Simulation summary

We ran GGA-PBEsol on the Pt4AgZn5 (110) surface in P4/mmm, tetragonal (8.0 Å thick layer) and found that its work function is 4.77 eV.